Simulation summary

## layered hexagonal Al$_{0.67}$Sc$_{0.33}$N doped with 8.33 cat% B, held flat, clamped to the wurtzite phase's (0001) plane at -2% biaxial strain, one quasi-random Al28Sc16B4N48 cell
DFT (PBEsol) results
remark: not checked against measurements
energy relative to the wurtzite film: 234.1 meV per formula unit

## layered hexagonal (held flat) Al0.67Sc0.33N with Y on 8.33% of the cation sites, clamped to the wurtzite phase's (0001) plane at 0% biaxial strain, one quasi-random Al28Sc16Y4N48 cell
DFT (r2SCAN) results
remark: not checked against measurements
energy relative to the wurtzite film: 234.0 meV per formula unit